DFT results

Ru(0001) fully covered with fcc-site H, C atom (in a molecule with no bond to the surface; bonded to 2 H, C and Al; one of 3 alike) of intact adsorbed AlEt3, at a coverage of 0.99/nm² by r2SCAN ΔSCF on r2SCAN+rVV10 geometries (remark: its lab check passed, but had no case like this) => C 1s BE (vs. EF, one-point calibration to experiment) 282.78 eV
hydroxylated (010) face of beta-Ga2O3 bearing 5.8 terminal and 5.8 bridging OH groups per square nanometer, C atom (in C2H5Ga; bonded to 3 H and C) of the adsorbed product of the step O-H* + O-GaEt2* → (O)2GaEt* + C2H6 (earlier: GaEt3 binds at O-H and loses Et as C2H6), at a coverage of 0.73/nm² by r2SCAN ΔSCF on r2SCAN+rVV10 geometries (remark: its lab check passed, but had no case like this; the product may have lower forms) => C 1s BE (vs. E_vac of the adsorbate-free surface, one-point calibration to experiment) 289.37 eV
GaN(0001) surface with 3/4 of the topmost Ga atoms terminated by OH and the remaining 1/4 by H2O, C atom (in C5HF6O2, which has no bond to the surface; bonded to O and 2 C; one of 2 alike) of reacted hexafluoroacetylacetone (enol) (split into C5HF6O2 (with no bond to the surface) and H (on O)), at a coverage of 0.95/nm² by r2SCAN ΔSCF on r2SCAN+rVV10 geometries (remark: its lab check passed, but had no case like this; the slab has an unscreened polarization field; the surface is metastable, as it has a lower form; the slab's own field lowers the top's lines by roughly 0.2 eV against the substrate's; other products may be lower; less sure, as electrons probably drifted into a level that the hole pulls down) => C 1s BE (vs. E_vac of the adsorbate-free surface, one-point calibration to experiment) 292.19 eV
a-HfO2 with OH coverage of 6.7 nm⁻², C atom (in C7H11HfN; bonded to 3 H and N; one of 2 alike) of the adsorbed product of the step O-H* + O-Hf(C5H5)(NMe2)2* → (O)2Hf(C5H5)(NMe2)* + HNMe2 (earlier: HfCp(NMe2)3 binds at O-H and loses NMe2 as HNMe2), at a coverage of 0.84/nm² by PBEsol ΔSCF on r2SCAN+rVV10 geometries (remark: its lab check passed, but had no case like this; one small patch, and a learned potential made the glass; the product may have lower forms) => C 1s BE (vs. E_vac of the adsorbate-free surface, one-point calibration to experiment) 289.71 eV
bare diamond(100), with symmetric dimers (2×1), surface C atom (bonded to 3 C, and to Cl of the adsorbate; 0.1 Å above the adsorbate-free surface's top heavy atom) beside reacted SiCl4 (split into Cl3Si (on C) and Cl (on C)), coverage 0.99 per nm² by PBEsol ΔSCF on r2SCAN+rVV10 geometries (remark: its lab check passed, but had no case like this; other products may be lower) => C 1s BE (vs. E_vac of the adsorbate-free surface, one-point calibration to experiment) 292.02 eV, C 1s core-level shift with respect to the substrate line 0.96 eV
uncovered (111) face of platinum, C atom (bonded to O and 2 C, and to Pt of the surface; C-O 1.36 Å, C-C 1.49 to 1.53 Å, C-surface Pt 2.11 Å) of intact adsorbed hexafluoroacetylacetone (enol), at a coverage of 0.94/nm² by r2SCAN ΔSCF on r2SCAN+rVV10 geometries (remark: its lab check passed, but had no case like this) => C 1s BE (vs. EF, one-point calibration to experiment) 285.53 eV
OSiMe3- and OH-terminated amorphous SiO2 (2.1 and 2.1 per nm², respectively), surface C atom (bonded to 3 H, and to C of the adsorbate; 1.6 Å below the adsorbate-free surface's top heavy atom) beside reacted 3-hexyne (turned into C7H13 (with CH3 from the slab, on Si)), at a coverage of 0.69/nm² by HSE06 ΔSCF on r2SCAN+rVV10 geometries (remark: its lab check passed, but had no case like this; one small patch, and a learned potential made the glass; the surface is metastable, as it has a lower form; other products may be lower) => C 1s BE (vs. E_vac of the adsorbate-free surface, one-point calibration to experiment) 289.34 eV
adsorbate-free Ge(100) with buckled Ge-Ge dimers in a p(2×2) arrangement, C atom (in C8H24N4Ta; bonded to 3 H and N; one of 8 alike) of reacted Ta(NMe2)5 (split into C8H24N4Ta (on Ge) and C2H6N (on Ge)), at a coverage of 0.78/nm² by PBEsol ΔSCF on r2SCAN+rVV10 geometries (remark: its lab check passed, but had no case like this; other products may be lower) => C 1s BE (vs. E_vac of the adsorbate-free surface, one-point calibration to experiment) 290.97 eV
Mo(110) with one threefold-site O atom per two top-layer Mo atoms (2×1 periodicity), C atom (in C3H7O; bonded to 3 H and C; one of 2 alike) of reacted Ti(OiPr)4 (split into C9H21O3Ti (on Mo and O) and C3H7O (on Mo)), at a coverage of 0.55/nm² by r2SCAN ΔSCF on r2SCAN+rVV10 geometries (remark: its lab check passed, but had no case like this; other products may be lower) => C 1s BE (vs. EF, one-point calibration to experiment) 284.76 eV
Si(111)–CH3 (one Si–CH3 bond on each surface Si), C atom (in C2H4; bonded to 2 H and C, and to C of the surface) of reacted C2H4 (turned into C3H7 (with CH3 from the slab, on Si)), at a coverage of 0.87/nm² by r2SCAN ΔSCF on r2SCAN+rVV10 geometries (remark: other products may be lower) => C 1s BE (vs. E_vac of the adsorbate-free surface, one-point calibration to experiment) 288.93 eV
clean (100) facet of the cubic polymorph of TaN (distorted structure), C atom (bonded to O and 2 C, and to Ta of the surface) of intact adsorbed acetone, at a coverage of 0.65/nm² by RPBE ΔSCF on r2SCAN+rVV10 geometries (remark: its lab check passed, but had no case like this; the thin slab distorts; the surface is metastable, as it has a lower form; the slab is probably too thin, so it may be 0.4 eV off) => C 1s BE (vs. EF, one-point calibration to experiment) 285.01 eV
amorphous Al2O3 with 7.2 OH per nm², C atom (in C2H6In; bonded to 3 H and In; C-In 2.14 Å) of the adsorbed product of the step O-H* + InMe3 → O-InMe2* + CH4, coverage 0.90 per nm² by HSE06 ΔSCF on r2SCAN+rVV10 geometries (remark: its lab check passed, but had no case like this; one small patch, and a learned potential made the glass; the surface is metastable, as it has a lower form; the product may have lower forms) => C 1s BE (vs. E_vac of the adsorbate-free surface, one-point calibration to experiment) 288.87 eV
clean TiN(100) surface, C atom (in CH3AlCl; bonded to 3 H and Al) of the adsorbed product of the step AlMe2Cl → AlMeCl* + Me*, at a coverage of 0.86/nm² by RPBE ΔSCF on r2SCAN+rVV10 geometries (remark: its lab check passed, but had no case like this; the program warned about the relaxation's electronic state; the product may have lower forms) => C 1s BE (vs. EF, one-point calibration to experiment) 284.21 eV
pristine monoclinic ZrO2(-111), C atom (in C2H5; bonded to 3 H and C, and to Zr of the surface) of the adsorbed product of the step ZnEt* → Zn* + Et* (earlier: ZnEt2 dissociates at its bond to Et), at a coverage of 0.75/nm² by PBEsol ΔSCF on r2SCAN+rVV10 geometries (remark: its lab check passed, but had no case like this; the product may have lower forms) => C 1s BE (vs. E_vac of the adsorbate-free surface, one-point calibration to experiment) 289.54 eV
bare GaAs(110), C atom (bonded to 3 H and N; C-N 1.47 Å; one of 2 alike) of intact adsorbed Sn(NMe2)4, coverage 0.74 per nm² by r2SCAN ΔSCF on r2SCAN+rVV10 geometries (remark: its lab check passed, but had no case like this; partly dissociated, with a bond stretched by over 18%) => C 1s BE (vs. E_vac of the adsorbate-free surface, one-point calibration to experiment) 290.10 eV
Ir(111), with a quarter layer of O in fcc hollows (2×2), C atom (bonded to H and 2 C, and to Ir of the surface) of intact adsorbed (1,3-cyclohexadiene)(methylcyclopentadienyl)iridium, coverage 0.98 per nm² by r2SCAN ΔSCF on r2SCAN+rVV10 geometries (remark: its lab check passed, but had no case like this; partly dissociated, with a bond stretched by over 18%; a bond of the surface opens) => C 1s BE (vs. EF, one-point calibration to experiment) 283.24 eV